Computed values

Compound	Space group	System	Method	Mean density of states in a window of roughly ±0.2 eV centred on E_F [states/eV per atom]	Mean Fermi velocity ⟨v_F⟩ [10⁵ m/s]
Nb-Ag compound NbAg	P4/nmm	-0.5% biaxial strain parallel to (001)	DFT (PBE)	0.806	4.006